First-principles data

1. V-Cr-Co-Al compound V<sub>2</sub>CrCo<sub>6</sub>Al<sub>3</sub> (Immm): DFT (PBEsol) mixing enthalpy with respect to Fm-3m CrCo<sub>2</sub>Al and Fm-3m VCo<sub>2</sub>Al -9.233 meV/atom, VRH Poisson's ratio 0.285, longitudinal sound velocity v<sub>l</sub> (polycrystalline) 7.097 km/s, shear sound speed (polycrystalline) 3.892 km/s, elastic-constant Debye temperature T<sub>D</sub> 573.8 K